Simulation summary

| Crystal | Symmetry | Case | observed | Functional | Remark | Ionization potential (IP) [eV] |
|---|---|---|---|---|---|---|
| AlBNP(11-20) surface | P3m1 | 6.3 Å film | - | DFT-PBEsol | - | 5.32 |
| ZnSnN2 | R3m | (11-20) surface, 8.5 Å film | - | DFT-PBEsol | - | 5.00 |
| MgCdZnO3(11-20) surface | P3m1 | 8.4 Å film | - | vdW-DF-C09 | - | 5.39 |
| orthorhombic barium chloride(010) surface | Pnma | 9.4 Å film | - | DFT-PBEsol | - | 6.67 |
| brucite (MgH2O2) | - | sheet, 2 layers | - | PBE+D3(BJ) | - | 4.49 |
| InGaSe2 | - | sheet | - | DFT-PBEsol | doubtful | 5.88 |
| InGaS2 | P63mc | sheet, 3 layers | - | HSE06@PBE | doubtful | 6.75 |
| Ga2NAs(11-20) surface | P3m1 | 3.6 Å film | - | DFT-PBE | - | 5.16 |
| ScSbSeTe2 | - | sheet | - | vdW-DF-cx | - | 5.32 |
| zirconium dioxide | - | (001) film, about 14 Å thick, with S for the outermost O | - | DFT-PBE | - | 6.84 |
| zinc sulphide | - | (10-10) film, about 10 Å thick, with Se for the outermost S | - | DFT (LDA) | - | 5.80 |
| quartz (silica) | P3221 | (0001) face, 5.4 Å film | SiO2 (amorphous): ionisation energy = 9.4 eV | DFT (r2SCAN) | - | 8.59 |
| InGaAsBi(11-20) surface | R3m | 6.7 Å film | - | DFT-PBE | - | 4.49 |
| γ-tellurium dioxide(001) surface | - | 17.6 Å film | - | WC | - | 6.97 |
| alpha-tin monoxide | - | sheet, 3 layers | SnO (P4/nmm): ionisation energy = 4.65 eV (film, p-type, measured in air, photoelectron spectroscopy in air) | DFT (LDA) | - | 4.56 |
| CsAg3S2(100) surface | C2/m | 14.6 Å film | - | DFT (r2SCAN) | - | 4.14 |